Formula	Symmetry	System	Theory	Remark	Result
tetragonal VZr2HfO8	No. 121	-	PET-OMat-S (machine-learned potential)	-	single-crystal elastic constant C11 346.3 GPa; single-crystal elastic constant C12 167.0 GPa; single-crystal elastic constant C13 90.22 GPa; single-crystal elastic constant C33 272.9 GPa; single-crystal elastic constant C44 15.06 GPa
tetragonal NbZrO4	No. 115	-	MACE-MPA-0 (machine-learned potential)	-	single-crystal elastic constant C11 314.8 GPa; single-crystal elastic constant C12 225.0 GPa; single-crystal elastic constant C13 83.54 GPa; single-crystal elastic constant C33 280.4 GPa; single-crystal elastic constant C44 -36.18 GPa
hexagonal Ca2H3NO6	No. 189	-	DFT (PBEsol)	doubtful: the cell is unstable against strain in DFT	single-crystal elastic constant C11 109.5 GPa; single-crystal elastic constant C12 68.04 GPa; single-crystal elastic constant C13 35.98 GPa; single-crystal elastic constant C33 134.9 GPa; single-crystal elastic constant C44 -941.2 GPa; modulus of rigidity (Hill average) 27.67 GPa
cubic SnAg2Pd	No. 225	-	DFT (PBE)	doubtful: the cell is unstable against strain in DFT	single-crystal elastic constant C11 81.95 GPa; single-crystal elastic constant C12 100.9 GPa; single-crystal elastic constant C44 49.83 GPa
hexagonal Sb2GaP3	No. 187	-	MACE-MPA-0 (machine-learned potential)	-	single-crystal elastic constant C11 41.75 GPa; single-crystal elastic constant C12 59.01 GPa; single-crystal elastic constant C13 24.98 GPa; single-crystal elastic constant C33 65.00 GPa; single-crystal elastic constant C44 12.57 GPa
LaCo2BO6	R32	-	MACE-MPA-0 (machine-learned potential)	-	single-crystal elastic constant C11 163.0 GPa; single-crystal elastic constant C12 184.7 GPa; single-crystal elastic constant C13 83.75 GPa; single-crystal elastic constant C33 142.7 GPa; single-crystal elastic constant C44 0.30 GPa
cubic TiGe	No. 216	-	DFT (PBE)	doubtful: the cell is unstable against strain in DFT	single-crystal elastic constant C11 52.22 GPa; single-crystal elastic constant C12 65.23 GPa; single-crystal elastic constant C44 -10.82 GPa
tetragonal ZnSnO2	No. 99	-	PBE+D3(BJ)	doubtful: the cell is unstable against strain in DFT	single-crystal elastic constant C11 90.58 GPa; single-crystal elastic constant C12 84.04 GPa; single-crystal elastic constant C13 9.21 GPa; single-crystal elastic constant C33 20.13 GPa; single-crystal elastic constant C44 -5.25 GPa
Pb2TiSnO6	P4mm	-	MACE-MPA-0 (machine-learned potential)	-	single-crystal elastic constant C11 223.3 GPa; single-crystal elastic constant C12 62.78 GPa; single-crystal elastic constant C13 67.89 GPa; single-crystal elastic constant C33 70.46 GPa; single-crystal elastic constant C44 -41.89 GPa
tetragonal Ag	No. 139	-	GFN1-xTB (tight binding)	doubtful: the cell is unstable against strain in DFT	single-crystal elastic constant C11 99.36 GPa; single-crystal elastic constant C12 116.0 GPa; single-crystal elastic constant C13 104.5 GPa; single-crystal elastic constant C33 141.9 GPa; single-crystal elastic constant C44 32.00 GPa
trigonal K3As5O9	No. 157	-	DFT (PBEsol)	doubtful: the cell is unstable against strain in DFT	single-crystal elastic constant C11 28.64 GPa; single-crystal elastic constant C12 8.68 GPa; single-crystal elastic constant C13 0.59 GPa; single-crystal elastic constant C33 20.59 GPa; single-crystal elastic constant C44 -11.11 GPa
Ag3CuCl2Br2	R-3m	-	PET-OMAD-S (machine-learned potential)	-	single-crystal elastic constant C11 -0.17 GPa; single-crystal elastic constant C12 114.5 GPa; single-crystal elastic constant C13 52.57 GPa; single-crystal elastic constant C33 70.25 GPa; single-crystal elastic constant C44 11.22 GPa
cubic Ga3SbN4	No. 215	-	DFT (PBEsol)	doubtful: the cell is unstable against strain in DFT	single-crystal elastic constant C11 201.0 GPa; single-crystal elastic constant C12 118.8 GPa; single-crystal elastic constant C44 -78.21 GPa
cubic AgTe	No. 216	constrained to the AgSe lattice	PET-MAD-S 1.6 (machine-learned potential)	-	single-crystal elastic constant C11 117.6 GPa; single-crystal elastic constant C12 129.3 GPa; single-crystal elastic constant C44 -9.20 GPa
CdTiO3	R3c	on the lattice of CdZrO3	DFT (PBEsol)	-	single-crystal elastic constant C11 142.5 GPa; single-crystal elastic constant C12 65.42 GPa; single-crystal elastic constant C13 2.88 GPa; single-crystal elastic constant C33 78.59 GPa; single-crystal elastic constant C44 7.61 GPa
tetragonal Ta2LaTlO7	No. 123	-	SevenNet-l3i5 (machine-learned potential)	-	single-crystal elastic constant C11 237.8 GPa; single-crystal elastic constant C12 14.18 GPa; single-crystal elastic constant C13 49.52 GPa; single-crystal elastic constant C33 106.2 GPa; single-crystal elastic constant C44 -17.14 GPa